Formula & Symmetry & System & Theory & Remark & E_f [eV] \\
\hline
rhombohedral diantimony tritelluride & R-3m, No. 166 & neutral tellurium monovacancy (VTe) (3-fold site), biaxially strained by +3% in the (0001) plane, supercell of 35 atoms, tellurium-rich & r2SCAN+rVV10 & doubtful: it includes the strain energy of another functional's geometry & 1.58 \\
Hf4CN3 & R-3m & neutral N vacancy (site 1 of 2), 32-atom cell, from the pure elements & r2SCAN & - & 3.69 \\
sulvanite copper niobium sulfide & P-43m, No. 215 & neutral sulfur monovacancy (VS), 32-site supercell, all Δμ = 0 relative to the elemental phases & PBEsol & - & 3.99 \\
cotunnite-type calcium difluoride & - & neutral fluorine monovacancy (VF) (3-fold site), F-rich case, periodic cell with 24 atoms & SevenNet-0 (machine-learned potential) & - & 6.52 \\
rhombohedral ordered Ga0.6In0.4Sb & R3m, No. 160 & neutral antimony monovacancy (VSb) (site 1 of 5), 30-site supercell, all Δμ = 0 relative to the elemental phases & PBEsol & - & 1.79 \\
orthorhombic Au1 Cu2 Sn1 & Amm2, No. 38 & neutral tin monovacancy (VSn) (site 2 of 2), 32-site supercell, all Δμ = 0 relative to the elemental phases & SevenNet-l3i5 (machine-learned potential) & - & 0.34 \\
monoclinic ordered Ga0.5Al0.5N & Cm, No. 8 & neutral gallium monovacancy (VGa) (site 2 of 3), 36-site supercell, all Δμ = 0 relative to the elemental phases & PBEsol & - & 7.65 \\
rhombohedral I1 Li4 N1 & R-3m, No. 166 & neutral iodine monovacancy (VI), 24-site supercell, all Δμ = 0 relative to the elemental phases & PBE & - & 2.96 \\
fluorite-type LuH2 & Fm-3m & neutral H vacancy, 24-atom cell, Lu-rich & PET-OMat-S (machine-learned potential) & - & 0.21 \\
monoclinic ordered Mg0.25Cd0.5Zn0.25S & Pm, No. 6 & neutral magnesium monovacancy (VMg), -1.2% biaxial strain in the (001) plane ({10-10} of the parent hexagonal lattice), 32-atom supercell, relative to the pure elements & r2SCAN & doubtful: it includes the strain energy of another functional's geometry & 6.12 \\
Bi1 F1 Sr1 Te2 & - & neutral tellurium antisite on the bismuth site (TeBi) in a sheet, 20-site supercell, all Δμ = 0 relative to the elemental phases & r2SCAN & doubtful: it includes the strain energy of another functional's geometry & 1.32 \\
cubic ordered KI0.75Cl0.25 & Pm-3m, No. 221 & neutral native potassium interstitial (K_{i}), 32-site supercell, all Δμ = 0 relative to the elemental phases & SevenNet-0 (machine-learned potential) & - & -1.04 \\